* Y/F co-substituted tetragonal Hf0.5Zr0.5O2 of space group P42/nmc, with Y on 3.12% of cation sites and F on 1.56% of anion sites, σ = 0, single SQS configuration, Zr16Hf15YO63F: r²SCAN (remark: not checked against measurements) average high-frequency dielectric constant ε∞ 4.85
* Al,H-codoped polar orthorhombic Hf0.5Zr0.5O2 (Pca2₁) with Al on 6.25% of cation sites and H on 3.12% of anion sites, σ = 0, single SQS configuration, Hf15Zr15Al2O62H2: GGA-PBEsol (remark: not checked against measurements) average high-frequency dielectric constant ε∞ 5.26
* (Ca, Nb)-codoped t-HfO2 (P42/nmc) with dopants on 6.25% and 12.5% of cation sites, respectively, σ = 0, single SQS configuration, Hf26Nb4Ca2O64: DFT-LDA (remark: not checked against measurements; the tetragonal cell is distorted, and is tetragonal only on average; the cell is held, and may deform if free) average high-frequency dielectric constant ε∞ 5.37
* C-doped monoclinic ZrO2 (P21/c) with C on 3.12% of anion sites and charge-compensating vacancies on 3.12% of O sites, Zr32C2O60 periodic cell, no epitaxial constraint, relaxed lattice: r²SCAN (remark: not checked against measurements) average high-frequency dielectric constant ε∞ 5.09